Simulation summary

| compound | system | method | remark | nuclear quadrupole coupling constant C_Q of ¹⁷O [MHz] | EFG asymmetry parameter η |
|---|---|---|---|---|---|
| low-density amorphous InGaZnO4 (4.75 g/cm³) | O atom (neighbours Ga at 1.84 Å (which has 3 O), Zn at 1.84 Å (3 O), In at 2.07 Å (5 O); 2.57 Å from the defect) at an O vacancy holding one H (charge +1; as H on metal; the missing O was bonded to 1 Ga and 3 Zn; nearest metals Ga at 1.7 Å, Zn at 2.0 Å, Zn at 2.3 Å, Zn at 2.6 Å and Ga at 3.8 Å) | LAK on r2SCAN geometries | such values missed their lab check; a learned potential made the glass | 3.77 | 0.35 |